Crystal	Space group	System	Method	Remark	Surface energy σ [J m-2]
AcGaF$_{6}$(11$\bar{2}$0) slab	R$\bar{3}$m	3.6-Å-thick slab	PET-MAD-S 1.6 (machine-learned potential)	-	0.5
CaSn$_{2}$(11$\bar{2}$0) slab	R$\bar{3}$m	6.6-Å-thick slab	PBEsol	-	0.8
Ag$_{2}$CuSbSe$_{4}$(100) slab	I$\bar{4}$2m	5.7-Å-thick slab	PBEsol	-	0.5
Zr$_{5}$NbC$_{5}$(100) slab	C2/m	4.9-Å-thick slab	PBEsol	-	3.8
Na$_{3}$Ba$_{3}$AsSb$_{2}$(10$\bar{1}$0) slab	P$\bar{6}$2m	14.4-Å-thick slab	PBEsol	-	0.6
(100)-oriented RbK2OsO4 surface	I-4m2, No. 119	d_slab = 15.8 Å	r²SCAN+rVV10	doubtful: the reference from which the result counts may be unsound	0.6
V$_{3}$PO$_{7}$(11$\bar{2}$0) slab	R3m	8.0-Å-thick slab	r2SCAN	-	1.6
Zr$_{5}$S$_{2}$(001) slab	C2/c	15.9-Å-thick slab	BEEF-vdW	doubtful: it includes the strain energy of another functional's geometry	1.6
Ti4CoAg	P4/mmm	(101) surface, 11.3 Å film	r²SCAN+rVV10	doubtful: it includes the strain energy of another functional's geometry	2.5
Cu$_{4}$MnSe$_{4}$(001) slab	I$\bar{4}$2m	5.6-Å-thick slab	r2SCAN	-	0.7
MgZrZn$_{2}$(110) slab	P4/mmm	4.4-Å-thick slab	PBEsol	-	1.3
Hf3MoRu2	P4/mmm	(110) surface, 6.8 Å film	PBEsol	-	2.6